{"compound": "Zr3Ir6FeCo2", "space_group": "C2/m", "method": "LDA (VWN)", "remark": "not the ground state; doubtful: it includes the strain energy of another functional's geometry", "E_mix (ref. ZrIr2Co and ZrIr2Fe, both P4/mmm) [meV per atom]": -0.162}